First-principles data

Within DFT (PBE), NaMn2As2 (I4/mmm) is found to have a spontaneous magnetization μ_0M_s in GGA-PBE of 0.00 T.